First-principles data

formula & symmetry & functional & average volume per atom [Å3/atom] \\
\hline
TiPbTeO6 & P-6c2 & r2SCAN & 14.1 \\